[RPBE molecular dynamics] surface obtained by adding 13.5 F atoms per nm² to pristine Si(100) with tilted dimers in p(2×2) order, one impact of a neutral 25 eV He atom, impinging along the normal, aimed 0.1 Å from the highest Si, with the line 1.30 Å from an F atom 0.8 Å over the top and 1.50 Å from an F atom 0.6 Å over the top, surface at 0 K (remark: not checked against measurements; the pseudopotentials make the closest collision's repulsion too low; one trajectory, not a mean): final translational energy E_f of scattered He = 16.41 eV, retained energy fraction of reflected He = 65.6 %